Computed values

compound	symmetry	system	functional	result	measured
TlBiO2	P21/m	-	PBEsol	volume 20.3 Å³/atom	-
Ba4Fe3O8	I4/mmm	-	r²SCAN+U	density 5.96 g/cm³; energy above competing phases 13 meV/atom	-
Fe4 Pt1	R-3m	-	r2SCAN	formation energy -0.17 eV/atom	-
I5 Sr2 Tl1	Cc	-	PBE	formation energy -1.44 eV/atom	-
Mg4PdO5	R-3m	-	PBE	shear modulus 93 GPa; Young's modulus 231 GPa	-
O4 S2 Zr3	P-3m1	-	HSE06	theoretical band gap 3.23 eV	-
Y2CdO4	Fd-3m	-	r²SCAN+U	density 5.44 g/cm³; energy above competing phases 82 meV/atom	-
Co1 Mg1 Si1	Pnma	-	r2SCAN	net magnetic moment 0.00 μB/atom	-
Be3 C4 N8 Rb2	C2	-	r2SCAN	density 2.41 g/cm³; cohesive energy 5.39 eV/atom	-
Be1 P1 V2	Amm2	without spin polarization	r2SCAN	density 5.20 g/cm³; cohesive energy 4.77 eV/atom; states at Fermi level 0.72 per eV per atom	-
Rb3Pu4O13	I4/mmm	-	r2SCAN	volume 15.7 Å³/atom	-
Mg1 O6 Si2 Zn1	C2/c	-	r2SCAN	density 3.69 g/cm³; energy above competing phases 5 meV/atom; cohesive energy 5.73 eV/atom	-
Cl2 Eu1	Pnma	-	PBE	formation energy -2.41 eV/atom	formation enthalpy -824 kJ/mol (298 K)
CoNi2Al4	P4/mmm	-	r2SCAN	density 5.18 g/cm³; energy above competing phases 110 meV/atom; cohesive energy 4.56 eV/atom; states at Fermi level 0.46 per eV per atom	-
Ba3 Ta1 Te5	P-62m	-	r²SCAN+rVV10	largest atomic moment 0.48 μB; magnetisation 0.04 T; size of the spin polarisation at Fermi level 34 %; lead of parallel spins over the best other order 66 meV per magnetic atom	-
Cu1 Hg1 O2	I41/a	-	r2SCAN	theoretical least direct gap 0.81 eV	-